[PBEsol on HSE06 geometries] MgO (space group Fm-3m), Re_{Mg} defect, charge +1, spin 1, about D4h symmetry, nucleus: Mg with 6 O at 2.06 to 2.15 Å, 3.02 Å from the atom with the most spin, mean of 8 alike (remark: the isotropic part lacks core polarization): ²⁵Mg isotropic hyperfine coupling constant = -0.85 MHz, axial component b of the ²⁵Mg hyperfine tensor (A_∥ = A_iso + 2b) = -0.16 MHz